We ran rev-vdW-DF2 on Ni(CH2CHCH2)Cp adsorbed on Ni/Si-terminated NiSi(010) (axes b < a < c) and found that its vibrational zero-point energy change accompanying adsorption is -0.03 eV, its net Bader charge of the adsorbate is -1.27 e and its adsorption-induced work function change at a coverage of one adsorbate per 1.16 nm² is -1.13 eV.

We ran r2SCAN + T-matrix and Boltzmann transport on Pt_{i} in 4H-SiC [No. 186] (4H polytype, neutral, 1e20 defects/cm³) (remark: this method missed its lab check) and found that its κ_lat perpendicular to c at 300 K is 95.2 W m⁻¹ K⁻¹ and its lattice contribution to the thermal conductivity in the c direction at 300 K is 95.6 W m⁻¹ K⁻¹.

We ran HSE06 (partly with r2SCAN force constants) + T-matrix on H_{i} in zinc-blende AlP [No. 216] (charge -1) (remark: not checked against measurements; the defect's scattering is probably a little low; a charged defect's resonance can depend on the cell's size; rough, as an atom is too loosely held to be harmonic) and found that its lowest resonant phonon-scattering frequency, sharp or broad, from the scattering phase shifts is 1.6 THz.

When an O atom (bonded to 2 In and 1 Ga; 3.17 Å from the defect) at interstitial H (charge -1; as H on metal; nearest metals Ga at 1.9 Å, Ga at 2.0 Å, In at 2.0 Å, Zn at 2.6 Å and In at 3.3 Å) in In-Ga-Zn oxide (amorphous, 2:3:1 metal atomic ratio) is calculated with HSE06 on r2SCAN geometries (remark: such values missed their lab check; a learned potential made the glass; usually not the lowest form at this charge), the C_Q(¹⁷O) is 5.55 MHz.

When Rh on Ge's site in diamond-cubic Ge [Fd-3m] (in its lowest form at each charge) is calculated with DD-r2SCAN, the elastic dipole P at charge +1, Fermi level at the valence band maximum, with Pij = P δij (positive for expansion of the host) is -1.6 eV.

We ran r²SCAN on an In atom (bonded to 6 O; 3.34 Å from the defect) at an O vacancy holding one H (charge -1; as H on metal; the missing O was bonded to 2 In and 1 Ga; nearest metals In at 1.9 Å, In at 2.1 Å, Ga at 2.4 Å, Ga at 3.3 Å and Ga at 3.4 Å) in In-Ga-Zn oxide (amorphous, 3:2:1 metal atomic ratio) (remark: such values missed their lab check, which had only other elements; a learned potential made the glass; it may ionize in a larger cell; metals trap two of the electrons, and in HSE06 such forms are almost never as stable as charge +1) and found that its ¹¹⁵In quadrupole coupling C_Q (eQV_zz/h) is -202 MHz and its electric field gradient asymmetry parameter is 0.34.

When a Ga atom (with a share of the trapped electrons; neighbours O at 1.87, 1.99 and 2.07 Å; nearest metal In at 2.62 Å; 1.78 Å from the defect) at an O vacancy holding one H (charge -1; as H on metal; the missing O was bonded to 2 In and 1 Ga; nearest metals In at 1.6 Å, Ga at 1.8 Å, In at 2.5 Å, Ga at 3.1 Å and Ga at 3.3 Å) in amorphous oxide of In and Ga in the atomic ratio 1:2 is calculated with r2SCAN ΔSCF (remark: not checked against measurements; a learned potential made the glass; metals trap two of the electrons, and in HSE06 such forms are almost never as stable as charge +1; without the cell's charged background, about 0.2 eV higher per unit of positive charge), the Ga 2p chemical shift in binding energy, referenced to the average of all Ga sites in the defect-free film is -0.32 eV.

When an O atom (bonded to 2 In and 2 Zn; 3.73 Å from the defect) at an O vacancy (charge +2; the missing O was bonded to 2 In and 2 Zn; nearest metals In at 2.3 Å, In at 2.5 Å, Zn at 2.5 Å, Zn at 2.7 Å and Zn at 2.8 Å) in In-Ga-Zn oxide (amorphous, 5:1:3 metal atomic ratio) is calculated with r²SCAN (remark: such values missed their lab check; a learned potential made the glass; includes a lasting rearrangement of the glass), the C_Q(¹⁷O) is -1.66 MHz and the electric field gradient asymmetry parameter is 0.18.

We ran r2SCAN on HSE06 geometries on Si on Al's site next to a vacancy of Al in wurtzite AlN [P63mc] (charge 0, spin 1, about C1 symmetry, nucleus: N with 3 Al at 1.87 to 1.89 Å, with the most spin) (remark: in a test radical the isotropic part was over 25% off the all-electron value) and found that its isotropic ¹⁴N hfcc is 24.9 MHz and its axial part b of the ¹⁴N hyperfine interaction (A∥ = a_iso + 2b) is 17.5 MHz.

When an ordered monolayer of the amine C8H19N (R-NH2 → RNH2*, R = octyl) on bare (010) facet of the β polymorph of Ga2O3 is calculated with r2SCAN+rVV10 on rev-vdW-DF2 geometries (remark: not checked against measurements; the uncoated surface has a lower, rebuilt form; a small difference, which magnifies errors; at one density or more, includes a rearrangement of the surface), the differential reaction energy per molecule from 1.46 to 2.91 molecules/nm² (negative = favorable) is -2.0 eV and the differential reaction energy per molecule from 2.91 to 4.37 molecules/nm² (negative = favorable) is -2.0 eV.

We ran RPBE//rev-vdW-DF2 on the reaction HI* → H* + I* on Ru(0001) precovered with 1.3 cod per nm² (1.59 nm² cell, cod: 1,5-cyclooctadiene) (remark: the clean surface's value is doubtful; the saddle is mainly another motion than the bond's breaking; the clean surface's cell may differ in width) and found that its difference in gas-referenced transition-state energy between the covered and clean surfaces (covered − clean) is 0.21 eV.

We ran ωB97X-D3(BJ) on the TS of the protolysis SiH3N(CH3)2(g) + PH3(g) → CH3N(CH3)SiH2PH2(g) + H2(g) (singlet path) and found that its magnitude of the imaginary wavenumber is 1188 cm⁻¹, its length of the extra silicon-hydrogen bond connecting the two reaction partners is 1.76 Å, its Mayer bond order for the additional inter-reactant Si-H bond is 0.17 and its Hirshfeld group charge Q of the atoms originating from the first reactant is 0.00 e.

When the short-circuited Ru(0001)/Pca2_1-Hf0.5Zr0.5O2(111)/Ru(0001) heterostructure (6 cation planes thick, ordered alloy, hcp Ru strained to fit the film, abrupt single-domain model, polarization counted from cubic fluorite, with Zn in place of all the outermost cations and 1 O removed for each outermost cation at its top interface, polarized toward the top interface) is calculated with PBEsol on r2SCAN+rVV10 geometries (remark: the same calculation in HSE06 missed its lab check), the electron injection barrier at the electrode from which the polarization points away is 1.59 eV, the electron barrier height for polarization directed toward the interface is 2.30 eV, the Φp (P pointing away from the interface) is 2.42 eV and the hole Schottky barrier height with polarization pointing toward the interface is 1.72 eV.

We ran HSE06-D3(BJ)//r2SCAN+rVV10 on the ligand transfer Cl* + Hacac → acac* + HCl, which hands acac to a top Ga atom (originally bonded to 3 N and 2 Cl) on GaN(0001) at θ(Cl) = 0.75 ML with respect to top-layer Ga (1.05 nm² cell) (remark: not checked against measurements; the polar slab has an unscreened field) and found that its binding energy of the reactant on the surface before reaction (negative if bound) is -0.47 eV.

When the wet-etch step in which HF in water breaks the Zr-O bond of the ZrO2 cluster model Zr(OH)3-OZr(OH)3 (2 further explicit waters, etchant at 1 mol/L, a path on which the metal first binds the new group) is calculated with ωB97M-V/SMD//B3LYP-D4 (remark: this method missed its lab check; includes the metal's uptake of water; the metal may hold too few waters; forms with a further bridge, which can be much lower, were left out), the ΔEel(separated reactants → product complex) is -126.4 kJ/mol.

When tetragonal ZrO2:Se (P42/nmc), 6.25% anion-site substitution (stress-free, Zr32O60Se4 cell) is calculated with r2SCAN+rVV10 (remark: this method missed its lab check; the tetragonal cell is distorted, and is tetragonal only on average), the energy referenced to the polar Pca21 structure is 50.9 meV per formula unit.

We ran r²SCAN on interstitial Ta in α-Al2O3 [R-3c] (net spin 2 μB at charge +1 and 1 μB at charge 0) and found that its mass-weighted atomic displacement between the relaxed +1 and 0 charge states is 4.63 amu^½ Å and its largest single-atom relaxation between charge states +1 and 0 is 0.55 Å.

We ran GGA-PBEsol on substitutional Cl on a Ti site at the C54 TiSi2(001)/N-terminated TiN(111) coincidence interface (one solute atom per 1.38 nm², matched at 7:19 surface cells, rotated by 4.2°, TiN strained by -3.1% and -3.6%, with a the shortest axis and c the longest) (remark: the same calculation in r2SCAN missed its lab check; an idealized interface, with no sites tried inside the TiN; the fracture surfaces are metastable; a lower, rearranged form isn't counted; may depend strongly on the coverage; the conductor would break within itself first) and found that its Rice-Wang embrittlement energy per solute atom, signed negative for embrittlers and positive for cohesion enhancers, solute ending up on the TiSi2 fracture surface is -4.41 eV.

When an O atom (bonded to 2 Ga and 1 Zn; 2.69 Å from the defect) at an O vacancy (charge 0; the missing O was bonded to 2 Ga and 1 Zn; nearest metals Ga at 1.4 Å, Zn at 1.7 Å, Ga at 1.8 Å, Zn at 3.3 Å and Ga at 3.5 Å) in amorphous oxide of Ga and Zn in the atomic ratio 2:1 is calculated with HSE06 on r2SCAN geometries (remark: such values missed their lab check; a learned potential made the glass), the C_Q(¹⁷O) is 5.28 MHz.

When the band of the bend of CH bonded to two C and Hf (mixed with the C-C stretch of CH bonded to two C and Hf; the 3rd highest in wavenumber of 6 such; 4 modes per cell) at the reacting site before the step O-Hf(C5H5)2Cl* + H2O → O-Hf(C5H5)2(OH)* + HCl (earlier: HfCp2Cl2 binds at O-H and loses Cl as HCl) on α-cristobalite SiO2(101) with 4.9 single silanols per nm² (1.6 nm² cell) is calculated with r2SCAN+rVV10 (remark: not checked against measurements), the surface-normal component of the infrared intensity per cell is 2.2 km/mol.

When the gas-phase dissociative electron attachment e⁻ + SeH(NHtBu) → Se(NHtBu) + H⁻ is calculated with PBE0-D3(BJ)//ωB97X-D3(BJ) (remark: not checked against measurements), the thermochemical threshold at 0 K is 2.04 eV.

We ran HSE on the Zn_{Sn}–V_{O} complex in cassiterite (SnO2) (charge +1, spin 1/2, about Cs symmetry, nucleus: Sn with 6 O at 1.99 to 2.17 Å, 2.17 Å from the atom with the most spin) (remark: the isotropic part lacks core polarization) and found that its A(¹¹⁹Sn) principal value (smallest in magnitude) is 117 MHz, its intermediate-magnitude principal component of the tin-119 hyperfine interaction is 122 MHz and its A(¹¹⁹Sn) principal value (largest in magnitude) is 139 MHz.

When the H_{i}–H_{i} complex in β-Si3N4 (net spin 1 μB at charge -1 and 0 μB at charge -2, in a metastable form at charge -1) is calculated with HSE (remark: one charge is never the lowest (negative U); the pair isn't bound at some charges), the ε(−1/−2) − Ev is 2.50 eV and the Ec − ε(−1/−2) is 3.26 eV.

We ran RPBE//r2SCAN+rVV10 on the reaction O-H* + SiH3(NiPr2) → O-SiH3* + HNiPr2 (first ligand exchange) on hydroxylated (0001) slab of hexagonal La2O3 bearing 10.0 OH per square nanometer of surface (1.20 nm² cell) (remark: not checked against measurements) and found that its pre-reaction adsorption energy, negative when bound is 0.30 eV, its overall reaction energy, from separated reactants to separated products is -0.85 eV, its E(adsorbed products) − E(separated reactants), before desorption is -0.40 eV and its E_des (product) is -0.45 eV.

When gaseous InO2 (name: indium dioxide) is calculated with binary-encounter-Bethe (BEB) theory on G0W0 levels//ωB97X-D3(BJ) (remark: not checked against measurements), the total electron-impact ionization cross section at 70 eV is 7.58 Å², the total electron-impact ionization cross section at 100 eV is 7.72 Å², the total electron-impact ionization cross section at 200 eV is 6.70 Å², the total electron-impact ionization cross section at 500 eV is 4.29 Å² and the total electron-impact ionization cross section at 1000 eV is 2.70 Å².

We ran r2SCAN + transition-state theory on H_i in low-density a-InGaZnO4 (ρ = 5.24 g/cm³) (168-atom sample no. 1) (remark: a learned potential made the glass; the activation energy is too high, to judge by measurements) and found that its log D (base 10, D in cm²/s) for the +1 charge state at 100 °C is -18.0, its log D (base 10, D in cm²/s) for the +1 charge state at 200 °C is -14.6, its log D (base 10, D in cm²/s) for the +1 charge state at 300 °C is -12.3 and its log D (base 10, D in cm²/s) for the +1 charge state at 400 °C is -10.7.

We ran r²SCAN on a Ga atom (bonded to 5 O at 1.86 to 2.14 Å) in amorphous oxide of In and Ga in the atomic ratio 1:5 (defect-free, quenched sample 6) (remark: such values missed their lab check; a learned potential made the glass) and found that its ⁷¹Ga quadrupolar coupling constant C_Q is -16.0 MHz and its electric field gradient asymmetry parameter is 0.83.

We ran r²SCAN on an In atom (bonded to 5 O; to 6 O without the defect; 2.81 Å from the defect) at an O vacancy (charge 0; the missing O was bonded to 4 In; nearest metals In at 2.0 Å, In at 2.1 Å, In at 2.3 Å, In at 2.8 Å and In at 3.4 Å) in amorphous In2O3 (a-In2O3) (remark: not checked against measurements; a learned potential made the glass; the structure isn't a minimum in HSE06; it may ionize in a larger cell; with the core hole its sign may differ) and found that its In 1s binding energy shift without final-state effects, relative to the In average in the defect-free film is 0.14 eV and its In 1s BE shift (initial state only, same atom, defective minus pristine) is 0.19 eV.

When the reaction CH3C(CH3)OH* → CH3C(CH2)OH* + H* on Pt(111) is calculated with harmonic transition-state theory on rev-vdW-DF2 (remark: this method missed its lab check on barriers), the base-10 logarithm of the forward reaction rate constant in s⁻¹ at 200 °C is 6.2, the base-10 logarithm of the forward reaction rate constant in s⁻¹ at 300 °C is 7.4, the base-10 logarithm of the forward reaction rate constant in s⁻¹ at 400 °C is 8.2 and the common logarithm of the rate constant of the back reaction in s⁻¹ per site, at 300 °C and unit coverages is 4.7.

When an O vacancy with added N near the interface of SiO2 on the polar faces of GaN (0.7 Å into the amorphous SiO2 from interface 1, the Ga face, (0001), of GaN against SiO2) is calculated with HISS (remark: one site in one model; the same calculation in HSE06 missed its lab check), the defect transition level (+1/0) above EV of GaN is 1.17 eV and the defect transition level (0/-1) above EV of GaN is 2.47 eV.

We ran r2SCAN+rVV10 on one adsorbed F atom on an Ag(100) substrate (remark: this method missed its lab check on barriers) and found that its Ed (hopping, easiest direction) is 0.195 eV.

When a Ga atom (bonded to 4 O; to 5 O without the defect; 1.65 Å from the defect) at an O vacancy (charge 0; the missing O was bonded to 3 Ga; nearest metals Ga at 1.6 Å, Ga at 1.7 Å, Ga at 2.1 Å, Zn at 2.8 Å and Ga at 3.0 Å) in amorphous oxide of Ga and Zn in the atomic ratio 5:1 is calculated with LAK on r2SCAN geometries (remark: such values missed their lab check; a learned potential made the glass), the ⁷¹Ga quadrupolar coupling constant C_Q is 22.3 MHz.